First-principles data

Q: What does r2SCAN give for an O atom (bonded to 2 In and 1 Zn; to 2 In and 2 Zn without the defect; 3.76 Å from the defect) at interstitial H (charge -1; as a hydroxyl; nearest metals Zn at 2.4 Å, Zn at 2.4 Å, Ga at 2.7 Å, In at 3.0 Å and Zn at 3.4 Å) in amorphous InGaZnO4 of low density (5.24 g/cm³) (remark: not checked against measurements; a learned potential made the glass; metals trap two of the electrons, and in HSE06 such forms are almost never as stable as charge +1; includes a lasting rearrangement of the glass; without the cell's charged background, about 0.2 eV higher per unit of positive charge; with the core hole its sign may differ)?
A: The O 1s binding energy shift without final-state effects, relative to the O average in the defect-free film is -0.46 eV and the initial-state contribution to the O 1s binding energy shift, referenced to the same atom with no defect present is -0.40 eV.